formula, space group, system, theory, calculated band-gap energy [eV]
intermetallic ScIrGa, P-62m, "(10-10) facet, slab thickness = 12.1 Å", HSE06, 0.00